Calculated properties

compound & functional & remark & E$_m$ of the substitutional Ge–Ir vacancy pair [eV] \\
\hline
diffusive transport of germanium in the bulk of iridium & PBEsol & the same calculation in r2SCAN missed its lab check & 2.32 \\